At the HSE level, Rb₂Mn₃O₄ [C2/c, monoclinic] (remark: without scattering by spins) shows a 300 K lattice thermal conductivity (LTC) along a from the Peierls–Boltzmann equation using HSE06 of 1.18 W/(m·K), a lattice thermal conductivity along the b axis at room temperature from the Boltzmann transport equation with HSE06 of 1.53 W/(m·K), a lattice thermal cond. κ_latt ∥ c (T = 300 K, HSE06, Boltzmann eq.) of 1.95 W/(m·K), an average isotopically pure lattice thermal conductivity at room temperature (BTE, HSE06) of 1.58 W/(m·K) and a lattice thermal conductivity (LTC) along the highest-LTC direction, HSE06-BTE, 300 K of 2.04 W/(m·K).
At the HSE level, CuGeAsS [R3m, rhombohedral] shows a 300 K lattice thermal conductivity (LTC) along a from the Peierls–Boltzmann equation using HSE06 of 12.99 W/(m·K), a lattice thermal conductivity along the b axis at room temperature from the Boltzmann transport equation with HSE06 of 12.99 W/(m·K), a lattice thermal cond. κ_latt ∥ c (T = 300 K, HSE06, Boltzmann eq.) of 9.37 W/(m·K), a Λ at κ_cum/κL = 0.5 (HSE06 phonon BTE, 300 K) of 154.9 nm, an average isotopically pure lattice thermal conductivity at room temperature (BTE, HSE06) of 11.97 W/(m·K) and a fraction of the scattering of heat-carrying phonons arising from four-phonon (4ph) processes in an HSE06 Boltzmann transport calculation at room temperature of 15.1 %.
At the HSE level, ThHf₂N₄ [Cmcm, orthorhombic] (remark: k-mesh untested) shows a 300 K lattice thermal conductivity (LTC) along a from the Peierls–Boltzmann equation using HSE06 of 11.84 W/(m·K), a lattice thermal conductivity along the b axis at room temperature from the Boltzmann transport equation with HSE06 of 7.29 W/(m·K), a lattice thermal cond. κ_latt ∥ c (T = 300 K, HSE06, Boltzmann eq.) of 7.07 W/(m·K), an average isotopically pure lattice thermal conductivity at room temperature (BTE, HSE06) of 8.75 W/(m·K) and a lattice thermal conductivity (LTC) along the highest-LTC direction, HSE06-BTE, 300 K of 11.84 W/(m·K).
At the HSE level, LaWBO₆ [P2₁, monoclinic] shows a 300 K lattice thermal conductivity (LTC) along a from the Peierls–Boltzmann equation using HSE06 of 1.74 W/(m·K), a lattice thermal conductivity along the b axis at room temperature from the Boltzmann transport equation with HSE06 of 4.16 W/(m·K), a lattice thermal cond. κ_latt ∥ c (T = 300 K, HSE06, Boltzmann eq.) of 1.45 W/(m·K), a Λ at κ_cum/κL = 0.5 (HSE06 phonon BTE, 300 K) of 3.8 nm, an average isotopically pure lattice thermal conductivity at room temperature (BTE, HSE06) of 2.50 W/(m·K) and a fraction of the scattering of heat-carrying phonons arising from four-phonon (4ph) processes in an HSE06 Boltzmann transport calculation at room temperature of 10.1 %.
At the HSE level, Sc₃AlN₂ [P6₃/mmc, hexagonal] (remark: without scattering by electrons; metallic, and in good metals electrons carry most of the heat; the lattice part leaves out scattering by electrons, so may be too high) shows a 300 K lattice thermal conductivity (LTC) along a from the Peierls–Boltzmann equation using HSE06 of 13.42 W/(m·K), a lattice thermal conductivity along the b axis at room temperature from the Boltzmann transport equation with HSE06 of 13.42 W/(m·K), a lattice thermal cond. κ_latt ∥ c (T = 300 K, HSE06, Boltzmann eq.) of 7.84 W/(m·K), an average isotopically pure lattice thermal conductivity at room temperature (BTE, HSE06) of 11.56 W/(m·K) and a lattice thermal conductivity (LTC) along the highest-LTC direction, HSE06-BTE, 300 K of 13.42 W/(m·K).
According to HSE, Cu2CdSiSe2S2 [C2] has a 300 K lattice thermal conductivity (LTC) along a from the Peierls–Boltzmann equation using HSE06 of 3.29 W/(m·K), a lattice thermal conductivity along the b axis at room temperature from the Boltzmann transport equation with HSE06 of 3.56 W/(m·K), a lattice thermal cond. κ_latt ∥ c (T = 300 K, HSE06, Boltzmann eq.) of 3.72 W/(m·K), a Λ at κ_cum/κL = 0.5 (HSE06 phonon BTE, 300 K) of 132.2 nm, an average isotopically pure lattice thermal conductivity at room temperature (BTE, HSE06) of 3.55 W/(m·K) and a fraction of the scattering of heat-carrying phonons arising from four-phonon (4ph) processes in an HSE06 Boltzmann transport calculation at room temperature of 15.8 %.
According to HSE, Zn₂TeO₅ [C2/c, monoclinic] has a 300 K lattice thermal conductivity (LTC) along a from the Peierls–Boltzmann equation using HSE06 of 3.19 W/(m·K), a lattice thermal conductivity along the b axis at room temperature from the Boltzmann transport equation with HSE06 of 2.43 W/(m·K), a lattice thermal cond. κ_latt ∥ c (T = 300 K, HSE06, Boltzmann eq.) of 4.14 W/(m·K), a Λ at κ_cum/κL = 0.5 (HSE06 phonon BTE, 300 K) of 11.4 nm, an average isotopically pure lattice thermal conductivity at room temperature (BTE, HSE06) of 3.31 W/(m·K) and a fraction of the scattering of heat-carrying phonons arising from four-phonon (4ph) processes in an HSE06 Boltzmann transport calculation at room temperature of 17.5 %.
According to HSE, Cu₂In₂Se₃S [C2, monoclinic] has a 300 K lattice thermal conductivity (LTC) along a from the Peierls–Boltzmann equation using HSE06 of 5.94 W/(m·K), a lattice thermal conductivity along the b axis at room temperature from the Boltzmann transport equation with HSE06 of 5.44 W/(m·K), a lattice thermal cond. κ_latt ∥ c (T = 300 K, HSE06, Boltzmann eq.) of 5.29 W/(m·K), a Λ at κ_cum/κL = 0.5 (HSE06 phonon BTE, 300 K) of 214.5 nm, an average isotopically pure lattice thermal conductivity at room temperature (BTE, HSE06) of 5.62 W/(m·K) and a fraction of the scattering of heat-carrying phonons arising from four-phonon (4ph) processes in an HSE06 Boltzmann transport calculation at room temperature of 16.2 %.
According to HSE, wurtzite-derived Mg₂SbN₃ has a 300 K lattice thermal conductivity (LTC) along a from the Peierls–Boltzmann equation using HSE06 of 38.09 W/(m·K), a lattice thermal conductivity along the b axis at room temperature from the Boltzmann transport equation with HSE06 of 38.91 W/(m·K), a lattice thermal cond. κ_latt ∥ c (T = 300 K, HSE06, Boltzmann eq.) of 48.24 W/(m·K), a Λ at κ_cum/κL = 0.5 (HSE06 phonon BTE, 300 K) of 296.6 nm, an average isotopically pure lattice thermal conductivity at room temperature (BTE, HSE06) of 43.22 W/(m·K) and a fraction of the scattering of heat-carrying phonons arising from four-phonon (4ph) processes in an HSE06 Boltzmann transport calculation at room temperature of 2.2 %.
According to HSE, Sc2CuSe [Cmcm] (remark: without scattering by electrons; metallic, and in good metals electrons carry most of the heat; the lattice part leaves out scattering by electrons, so may be too high) has a 300 K lattice thermal conductivity (LTC) along a from the Peierls–Boltzmann equation using HSE06 of 8.16 W/(m·K), a lattice thermal conductivity along the b axis at room temperature from the Boltzmann transport equation with HSE06 of 2.64 W/(m·K), a lattice thermal cond. κ_latt ∥ c (T = 300 K, HSE06, Boltzmann eq.) of 9.29 W/(m·K), an average isotopically pure lattice thermal conductivity at room temperature (BTE, HSE06) of 6.82 W/(m·K) and a lattice thermal conductivity (LTC) along the highest-LTC direction, HSE06-BTE, 300 K of 9.29 W/(m·K).
At the HSE level, LaAgO2 [R-3m] shows a 300 K lattice thermal conductivity (LTC) along a from the Peierls–Boltzmann equation using HSE06 of 11.92 W/(m·K), a lattice thermal conductivity along the b axis at room temperature from the Boltzmann transport equation with HSE06 of 11.92 W/(m·K), a lattice thermal cond. κ_latt ∥ c (T = 300 K, HSE06, Boltzmann eq.) of 18.24 W/(m·K), a Λ at κ_cum/κL = 0.5 (HSE06 phonon BTE, 300 K) of 120.2 nm, an average isotopically pure lattice thermal conductivity at room temperature (BTE, HSE06) of 14.18 W/(m·K) and a fraction of the scattering of heat-carrying phonons arising from four-phonon (4ph) processes in an HSE06 Boltzmann transport calculation at room temperature of 10.5 %.
According to HSE, AgHg₂AlS₄ [I4̄2m, tetragonal] has a 300 K lattice thermal conductivity (LTC) along a from the Peierls–Boltzmann equation using HSE06 of 0.88 W/(m·K), a lattice thermal conductivity along the b axis at room temperature from the Boltzmann transport equation with HSE06 of 0.88 W/(m·K), a lattice thermal cond. κ_latt ∥ c (T = 300 K, HSE06, Boltzmann eq.) of 0.71 W/(m·K), a Λ at κ_cum/κL = 0.5 (HSE06 phonon BTE, 300 K) of 46.3 nm, an average isotopically pure lattice thermal conductivity at room temperature (BTE, HSE06) of 0.82 W/(m·K) and a fraction of the scattering of heat-carrying phonons arising from four-phonon (4ph) processes in an HSE06 Boltzmann transport calculation at room temperature of 34.0 %.
According to HSE, spinel CdIn2O4 [Fd-3m] has a 300 K lattice thermal conductivity (LTC) along a from the Peierls–Boltzmann equation using HSE06 of 17.23 W/(m·K), a lattice thermal conductivity along the b axis at room temperature from the Boltzmann transport equation with HSE06 of 17.23 W/(m·K), a lattice thermal cond. κ_latt ∥ c (T = 300 K, HSE06, Boltzmann eq.) of 17.23 W/(m·K), a Λ at κ_cum/κL = 0.5 (HSE06 phonon BTE, 300 K) of 210.5 nm, an average isotopically pure lattice thermal conductivity at room temperature (BTE, HSE06) of 17.35 W/(m·K) and a fraction of the scattering of heat-carrying phonons arising from four-phonon (4ph) processes in an HSE06 Boltzmann transport calculation at room temperature of 4.5 %.
According to HSE, K₂NaInSb₂ [Cmce, orthorhombic] has a 300 K lattice thermal conductivity (LTC) along a from the Peierls–Boltzmann equation using HSE06 of 1.49 W/(m·K), a lattice thermal conductivity along the b axis at room temperature from the Boltzmann transport equation with HSE06 of 0.68 W/(m·K), a lattice thermal cond. κ_latt ∥ c (T = 300 K, HSE06, Boltzmann eq.) of 1.44 W/(m·K), a Λ at κ_cum/κL = 0.5 (HSE06 phonon BTE, 300 K) of 21.0 nm, an average isotopically pure lattice thermal conductivity at room temperature (BTE, HSE06) of 1.20 W/(m·K) and a fraction of the scattering of heat-carrying phonons arising from four-phonon (4ph) processes in an HSE06 Boltzmann transport calculation at room temperature of 8.3 %.
According to HSE, Sc₇Au₂Te₂ [Imm2, orthorhombic] (remark: without scattering by electrons; metallic, and in good metals electrons carry most of the heat; the lattice part leaves out scattering by electrons, so may be too high) has a 300 K lattice thermal conductivity (LTC) along a from the Peierls–Boltzmann equation using HSE06 of 1.94 W/(m·K), a lattice thermal conductivity along the b axis at room temperature from the Boltzmann transport equation with HSE06 of 2.03 W/(m·K), a lattice thermal cond. κ_latt ∥ c (T = 300 K, HSE06, Boltzmann eq.) of 1.69 W/(m·K), an average isotopically pure lattice thermal conductivity at room temperature (BTE, HSE06) of 1.89 W/(m·K) and a lattice thermal conductivity (LTC) along the highest-LTC direction, HSE06-BTE, 300 K of 2.03 W/(m·K).
According to HSE, Au₃SnAs₇ [P2₁/m, monoclinic] (remark: without scattering by electrons; metallic, and in good metals electrons carry most of the heat; the lattice part leaves out scattering by electrons, so may be too high) has a 300 K lattice thermal conductivity (LTC) along a from the Peierls–Boltzmann equation using HSE06 of 1.65 W/(m·K), a lattice thermal conductivity along the b axis at room temperature from the Boltzmann transport equation with HSE06 of 1.37 W/(m·K), a lattice thermal cond. κ_latt ∥ c (T = 300 K, HSE06, Boltzmann eq.) of 1.63 W/(m·K), an average isotopically pure lattice thermal conductivity at room temperature (BTE, HSE06) of 1.56 W/(m·K) and a lattice thermal conductivity (LTC) along the highest-LTC direction, HSE06-BTE, 300 K of 1.69 W/(m·K).
At the HSE level, ZnSe [P6₃mc, hexagonal] shows a 300 K lattice thermal conductivity (LTC) along a from the Peierls–Boltzmann equation using HSE06 of 15.69 W/(m·K), a lattice thermal conductivity along the b axis at room temperature from the Boltzmann transport equation with HSE06 of 15.69 W/(m·K), a lattice thermal cond. κ_latt ∥ c (T = 300 K, HSE06, Boltzmann eq.) of 12.22 W/(m·K), a Λ at κ_cum/κL = 0.5 (HSE06 phonon BTE, 300 K) of 123.0 nm, an average isotopically pure lattice thermal conductivity at room temperature (BTE, HSE06) of 15.32 W/(m·K) and a fraction of the scattering of heat-carrying phonons arising from four-phonon (4ph) processes in an HSE06 Boltzmann transport calculation at room temperature of 13.8 %. In the lab, ZnSe (F-43m) shows a thermal conductivity of 18 W/(m K) (polycrystal, CVD) and a thermal conductivity of 0.19 W/(cm K) (298 K).
According to HSE, Na₂MgSnS₄ [I4̄, tetragonal] has a 300 K lattice thermal conductivity (LTC) along a from the Peierls–Boltzmann equation using HSE06 of 2.56 W/(m·K), a lattice thermal conductivity along the b axis at room temperature from the Boltzmann transport equation with HSE06 of 2.56 W/(m·K), a lattice thermal cond. κ_latt ∥ c (T = 300 K, HSE06, Boltzmann eq.) of 2.23 W/(m·K), a Λ at κ_cum/κL = 0.5 (HSE06 phonon BTE, 300 K) of 25.6 nm, an average isotopically pure lattice thermal conductivity at room temperature (BTE, HSE06) of 2.46 W/(m·K) and a fraction of the scattering of heat-carrying phonons arising from four-phonon (4ph) processes in an HSE06 Boltzmann transport calculation at room temperature of 14.1 %.
According to HSE, Ca₂LaRuO₆ [Pc, monoclinic] (remark: without scattering by spins) has a 300 K lattice thermal conductivity (LTC) along a from the Peierls–Boltzmann equation using HSE06 of 1.98 W/(m·K), a lattice thermal conductivity along the b axis at room temperature from the Boltzmann transport equation with HSE06 of 1.98 W/(m·K), a lattice thermal cond. κ_latt ∥ c (T = 300 K, HSE06, Boltzmann eq.) of 2.04 W/(m·K), an average isotopically pure lattice thermal conductivity at room temperature (BTE, HSE06) of 1.99 W/(m·K) and a lattice thermal conductivity (LTC) along the highest-LTC direction, HSE06-BTE, 300 K of 2.04 W/(m·K).
At the HSE level, ZnPtO3 [R-3] shows a 300 K lattice thermal conductivity (LTC) along a from the Peierls–Boltzmann equation using HSE06 of 15.48 W/(m·K), a lattice thermal conductivity along the b axis at room temperature from the Boltzmann transport equation with HSE06 of 15.48 W/(m·K), a lattice thermal cond. κ_latt ∥ c (T = 300 K, HSE06, Boltzmann eq.) of 7.55 W/(m·K), a Λ at κ_cum/κL = 0.5 (HSE06 phonon BTE, 300 K) of 55.3 nm, an average isotopically pure lattice thermal conductivity at room temperature (BTE, HSE06) of 13.01 W/(m·K) and a fraction of the scattering of heat-carrying phonons arising from four-phonon (4ph) processes in an HSE06 Boltzmann transport calculation at room temperature of 11.9 %.
According to HSE, chalcopyrite ZnSiAs₂ has a 300 K lattice thermal conductivity (LTC) along a from the Peierls–Boltzmann equation using HSE06 of 21.24 W/(m·K), a lattice thermal conductivity along the b axis at room temperature from the Boltzmann transport equation with HSE06 of 21.24 W/(m·K), a lattice thermal cond. κ_latt ∥ c (T = 300 K, HSE06, Boltzmann eq.) of 20.70 W/(m·K), a Λ at κ_cum/κL = 0.5 (HSE06 phonon BTE, 300 K) of 271.6 nm, an average isotopically pure lattice thermal conductivity at room temperature (BTE, HSE06) of 21.85 W/(m·K) and a fraction of the scattering of heat-carrying phonons arising from four-phonon (4ph) processes in an HSE06 Boltzmann transport calculation at room temperature of 9.0 %. Experiment gives it a thermal conductivity of 14 W/(m K) (298 K) and a thermal conductivity of 0.14 W/(cm K) (300 K).
According to HSE, α-Hf₂O(PO₄)₂ has a 300 K lattice thermal conductivity (LTC) along a from the Peierls–Boltzmann equation using HSE06 of 4.89 W/(m·K), a lattice thermal conductivity along the b axis at room temperature from the Boltzmann transport equation with HSE06 of 10.20 W/(m·K), a lattice thermal cond. κ_latt ∥ c (T = 300 K, HSE06, Boltzmann eq.) of 3.48 W/(m·K), a Λ at κ_cum/κL = 0.5 (HSE06 phonon BTE, 300 K) of 45.4 nm, an average isotopically pure lattice thermal conductivity at room temperature (BTE, HSE06) of 6.72 W/(m·K) and a fraction of the scattering of heat-carrying phonons arising from four-phonon (4ph) processes in an HSE06 Boltzmann transport calculation at room temperature of 13.1 %.
According to HSE, BaHgO₂ [R3̄m, rhombohedral] has a 300 K lattice thermal conductivity (LTC) along a from the Peierls–Boltzmann equation using HSE06 of 5.68 W/(m·K), a lattice thermal conductivity along the b axis at room temperature from the Boltzmann transport equation with HSE06 of 5.68 W/(m·K), a lattice thermal cond. κ_latt ∥ c (T = 300 K, HSE06, Boltzmann eq.) of 9.89 W/(m·K), a Λ at κ_cum/κL = 0.5 (HSE06 phonon BTE, 300 K) of 78.0 nm, an average isotopically pure lattice thermal conductivity at room temperature (BTE, HSE06) of 7.12 W/(m·K) and a fraction of the scattering of heat-carrying phonons arising from four-phonon (4ph) processes in an HSE06 Boltzmann transport calculation at room temperature of 11.3 %.
At the HSE level, PtSeO₄ [C2/c, monoclinic] shows a 300 K lattice thermal conductivity (LTC) along a from the Peierls–Boltzmann equation using HSE06 of 9.01 W/(m·K), a lattice thermal conductivity along the b axis at room temperature from the Boltzmann transport equation with HSE06 of 5.83 W/(m·K), a lattice thermal cond. κ_latt ∥ c (T = 300 K, HSE06, Boltzmann eq.) of 8.54 W/(m·K), a Λ at κ_cum/κL = 0.5 (HSE06 phonon BTE, 300 K) of 43.4 nm, an average isotopically pure lattice thermal conductivity at room temperature (BTE, HSE06) of 7.75 W/(m·K) and a fraction of the scattering of heat-carrying phonons arising from four-phonon (4ph) processes in an HSE06 Boltzmann transport calculation at room temperature of 27.0 %.